Calculated properties

scalar-relativistic LDA run on neutral Na atom interacting with a neutral Co atom in vacuum, lowest state found, E(AB) − E(A) − E(B) (remark: not checked against measurements) finished: two-body interaction energy at 1.6 Å separation = 1.974 eV, two-body interaction energy at 1.8 Å separation = 0.064 eV, two-body interaction energy at 2 Å separation = -0.944 eV, two-body interaction energy at 2.2 Å separation = -1.458 eV
optB88-vdW//rev-vdW-DF2 run on AlH3(N(CH3)3) adsorbed on Rh(111) (remark: the same calculation in rev-vdW-DF2 missed its lab check on binding energies) finished: harmonic Gibbs free energy of adsorption at 10 Pa and 200 °C = -2.54 eV, harmonic Gibbs free energy of adsorption at 10 Pa and 300 °C = -2.28 eV, harmonic Gibbs free energy of adsorption at 10 Pa and 400 °C = -2.02 eV
HSE06 on r²SCAN geometries run on non-crystalline In–Ga–Zn oxide with [In]:[Ga]:[Zn] = 1:3:6, O atom (bonded to 1 Ga and 2 Zn; 3.16 Å from the defect) at an O vacancy (charge 0; the missing O was bonded to 1 In, 2 Ga and 1 Zn; nearest metals Ga at 1.7 Å, Ga at 1.7 Å, Zn at 1.8 Å, In at 2.7 Å and Ga at 3.2 Å) (remark: such values missed their lab check; a learned potential made the glass) finished: ¹⁷O C_Q = 5.57 MHz
PBEsol run on S at the Σ5 (310)[001] symmetric tilt grain boundary of Cu (fcc), boundary loaded with 1.24 solute atoms per nm² (remark: the same calculation in r2SCAN missed its lab check) finished: E_seg at the most stable site (reference: most stable site in bulk Cu, negative = bound) = -0.93 eV
r²SCAN on r²SCAN+rVV10 geometries run on hydroxyl-covered monoclinic HfO2(-111) with OH densities of 2.3 nm⁻² (terminal) and 2.3 nm⁻² (bridging), intact adsorbed ClF3, coverage 0.76 × 10¹⁴ cm⁻² (remark: partly dissociated, with a bond stretched by over 18%; at best metastable, as a reacted form is lower) finished: vacuum-level shift upon adsorption (vs. the adsorbate-free surface) = 0.49 eV
transition-state theory on optB88-vdW//r²SCAN+rVV10 (no better than guessing on published processes) run on disordered RuO2 layer on Ru(0001), with 3.8 OH per nm² (a model of ruthenium's native oxide) versus amorphous SiO2 with 4.1 OH per nm², initial uptake of WF6 with no inhibitor, under 10 Pa of precursor (remark: r2SCAN+rVV10 missed its lab check on sticking probabilities; first steps on ideal surfaces, not a film's selectivity; one patch of a glass that a learned potential made; the limits are for a further step that takes 1 s or no time; the slab has a lower form; this approach missed its lab check on selectivity; uptake on oxidised Ru may be too low) finished: lower limit of log10 of the uptake rate on oxidized Ru over that on SiO2 at 250 °C = 3.6, lower limit of log10 of the uptake rate on oxidized Ru over that on SiO2 at 400 °C = 2.6, lower limit of log10 of the uptake rate on oxidized Ru over that on SiO2 at 550 °C = 2.3, upper limit of log10 of the uptake rate on oxidized Ru over that on SiO2 at 250 °C = 5.8, upper limit of log10 of the uptake rate on oxidized Ru over that on SiO2 at 400 °C = 4.8, upper limit of log10 of the uptake rate on oxidized Ru over that on SiO2 at 550 °C = 4.1
PBEsol + non-self-consistent spin-orbit coupling on rescaled r²SCAN geometries run on Mo3Al [Pm-3n], free-standing 0.43 nm thick (100) film, 3 atomic layers, both faces Al/Mo-terminated, 300 K, current along the more conductive in-plane <100> axis (remark: not checked against measurements; functionals differ widely on its moments) finished: ballistic conductance per unit width = 5.07 G₀/nm, Sharvin conductance per unit cross section GSh/A = 0.913 ×10¹⁵ S/m², conductance per unit cross section relative to bulk in the ballistic limit = 1.65, CRTA conductivity divided by the bulk value at identical τ = 1.29
PBEsol run on Sc-substituted wurtzite GaN (33.3% cation-site substitution), (0001) epitaxial film, biaxial strain of -1%, alloy modelled by one Ga32Sc16N48 SQS, spatially uniform P reversal passing through hexagonal BN-like layers (remark: the same calculation in r2SCAN+rVV10 missed its lab check; real films switch at far lower fields) finished: intrinsic coercive field for forward switching, from the steepest slope of the energy path = 27.4 MV/cm, intrinsic Ec from the steepest slope of the path (backward) = 27.4 MV/cm
harmonic transition-state theory on RPBE//rev-vdW-DF2 run on fragmentation of surface-bound CHOH into CH and OH adsorbates on NiSi(010) (Ni and Si in the terminating layer, unit cell edges b < a < c) finished: log10(kf/s⁻¹) at 200 °C = 9.9, log10(kf/s⁻¹) at 300 °C = 10.4, log10(kf/s⁻¹) at 400 °C = 10.9, 300 °C reverse rate constant per site at unit coverages, log10(k/s⁻¹) = -3.0
r²SCAN-D4//ωB97X-D3(BJ) run on gaseous RuMeF3, name: trifluoro(methyl)ruthenium (remark: not checked against measurements; a ground state's spin is unsure) finished: VIE = 9.65 eV, EA_v = 1.73 eV, adiabatic electron affinity = 2.96 eV
optB88-vdW//rev-vdW-DF2 run on the reaction SiH3SiHSiH3* → SiH3SiH* + SiH3* on Si-terminated Mo3Si(110) (remark: not checked against measurements; an adsorbate has partly split) finished: reaction energy with each species adsorbed separately = -0.65 eV
r²SCAN on r²SCAN+rVV10 geometries run on bare Ge(100), with buckled dimers (p(2×2)), Si atom (in H8NSi3; bonded to 3 H and N; Si-N 1.72 Å) of reacted trisilylamine (split into H8NSi3 (on Ge) and H (on Ge)), coverage 0.78 per nm² (remark: other products may be lower) finished: Si Bader charge (ground state) = 2.71 e, Bader charge on core-ionised Si, counting the hole's positive charge = 1.96 e, screening electrons gained by the adsorbate with the core hole (Bader count, which overstates charge transfer) = 0.37